compound & symmetry & functional & 298 K rms displacement ⟨u_c²⟩^(1/2) of oxygen atoms [angstrom] & u$_{rms}$ of O perpendicular to c at 298 K [angstrom] \\
\hline
SrPdIrO$_{6}$ & P$\bar{3}$1c, No. 163 & r²SCAN & 0.106 & 0.089 \\